First-principles data

transition-state theory on r²SCAN+rVV10 run on x = 1.5 composition of a-SiOₓ modeled by Si44O66, reaction Si-O + HF → Si-F + H-O of one molecule with one Si-O bond, for one representative 1.64 Å Si–O bond, attacked Si coordinated by 4 O, leaving O by 2 Si, Si–O–Si angle 124° (remark: not checked against measurements; the glass is a bond-switching model; the highest of 2 saddles; no tunnelling or back reaction) finished: log10 of the prefactor in s⁻¹ (including the zero-point term, 25 °C) = 13.4, log10 of the rate constant in s⁻¹ (once the molecule is beside the bond, 400 °C) = 0.8, log10 of the rate per bond in s⁻¹ (in equilibrium with the gas at 1 bar, 400 °C) = -2.2, log10 of the prefactor in s⁻¹ (including the zero-point term, 400 °C) = 12.5, log10 of the rate constant in s⁻¹ (once the molecule is beside the bond, 900 °C) = 5.5, log10 of the rate per bond in s⁻¹ (in equilibrium with the gas at 1 bar, 900 °C) = 1.1
LAK on r²SCAN geometries run on amorphous InGaZnO4 (cooled at 3 K/ps), Zn atom (bonded to 5 O; 3.83 Å from the defect) at an O vacancy holding two H (charge 0; as two H on metals; the missing O was bonded to 3 In and 1 Zn; nearest metals Zn at 1.9 Å, In at 2.2 Å, In at 2.2 Å, In at 2.3 Å and Ga at 3.1 Å) (remark: such values missed their lab check; a learned potential made the glass) finished: quadrupole coupling C_Q of ⁶⁷Zn = -24.2 MHz
HISS run on SiO2 on Si(001) under 1.5% biaxial tension, Si dangling bond (backed by three Si, a model of the Pb1 centre) near the interface, 1.1 Å deep in Si, measured from interface 1 (remark: one site in one model; the same calculation in HSE06 failed its lab check) finished: transition level above valence band of Si (+1/0) = 0.12 eV
DFT-r2SCAN run on Pd5AlI2 in I4/mmm, r2SCAN-relaxed structure (remark: without dispersion, so weakly bound layers or chains may lie too far apart) finished: product ρλ of resistivity and mean free path (constant mean free path, along a) = 30.1 ×10⁻¹⁶ Ω m², product ρλ of resistivity and mean free path (constant mean free path, along c) = 223 ×10⁻¹⁶ Ω m², product ρλ of resistivity and mean free path (constant mean free path, from the conductivity's mean over directions) = 42.3 ×10⁻¹⁶ Ω m²
PBEsol + Boltzmann transport with electron-phonon scattering run on B2 ScRu in Pm-3m (remark: the same calculation in r2SCAN missed its lab check) finished: phonon-limited resistivity at 295 K = 8.13 μΩ cm, electron mean free path at 295 K, as ρλ over the phonon-limited resistivity = 7.53 nm
RPBE ΔSCF on r²SCAN+rVV10 geometries run on Ru(0001) surface with a 1/4 ML p(2×2) oxygen adlayer in hcp hollow sites, C atom (bonded to 2 H, C and Ru) of intact adsorbed RuCpEt(CO)2, coverage 0.99 × 10¹⁴ cm⁻² (remark: its lab check passed, but had no case like this; at best metastable, as a reacted form is lower) finished: core-level C 1s binding energy (from the Fermi level, calibrated to one measured line) = 283.53 eV
rev-vdW-DF2 run on CH3C(O)2CC(CH2)O* on Rh(211) (remark: this method missed its lab check) finished: formation energy (against CH4(g), H2O(g) and H2(g)) = 5.18 eV
r²SCAN+rVV10 run on rearranged bare monoclinic HfO2(001) after adsorption of 0.9 HF/nm², simulation cell with a 1.05 nm² cross-section parallel to the surface (remark: from a provisional projection) finished: mean ICOHP of the intact back bonds to Hf before the modification (surface O bonded to 1 H of the added atoms) = -6.89 eV, mean ICOHP of the intact back bonds to Hf after the modification (surface O bonded to 1 H of the added atoms) = -4.62 eV